With rev-vdW-DF2, we obtain for BaScAgS2Se (Cmcm) a volume of 24.0 Å3/atom.
Calculations on monoclinic Al1 B1 In1 P3 (No. 8) with PET-MAD-S 1.6 (machine-learned potential) yield a volume of 18.6 Å3/atom.
Calculations on VRhZn (P4/nmm) with r²SCAN yield a volume of 13.4 Å3/atom.
Calculations on rhombohedral Al5 P3 Sb2 (No. 160) (-3% (10-10) biaxial strain) with HISS+SOC yield a volume of 22.6 Å3/atom.
Calculations on orthorhombic CsKAuBi intermetallic (No. 40) with r²SCAN yield a volume of 40.6 Å3/atom.
With HSE06, we obtain for rhombohedral Pb1 S1 Se1 Sn1 (No. 166) a volume of 26.9 Å3/atom.
Calculations on Ba2PtH4 (I4/mmm) with HSE06 yield a volume of 17.5 Å3/atom.
Calculations on orthorhombic copper indium gallium oxide Cu2InGaO4 (No. 58) with r²SCAN yield a volume of 12.2 Å3/atom.